DFT results

Crystal  Space group  Functional  Remark  Direction-averaged optical dielectric constant  Isotropically averaged refractive index n(λ → ∞)
K₃RbZnAs₂  R3m  r2SCAN meta-GGA  doubtful  4.528  2.128